DFT results

a hexagonal wurtzite Al0.67Sc0.33N(0001) slab between the Ti-terminated (111) surfaces of two TiN electrodes shorted together (8 cation planes thick, ordered alloy with zigzag chains of the rarer cation, rock-salt TiN strained to fit the film, single domain, with Si in place of all the outermost cations at its top interface) was studied in RPBE on r²SCAN+rVV10 geometries (remark: not checked against measurements; the electrode is strained by up to 5.6%; an interface reacted; carriers spilled into the film in r2SCAN+rVV10, so barriers and fields reflect a pinned band edge, not the interface), where its interface-averaged electron Schottky barrier in the up-polarized state minus that in the down-polarized state equals 0.47 eV.